{"compound": "monoclinic Ca6Mg3Cu10Au2Ga9", "space_group": "C2, monoclinic", "system": "middle pair", "method": "DFT-HSE06", "electronic density of states near the Fermi level (within about 0.4 eV) [states/eV per atom]": 0.377}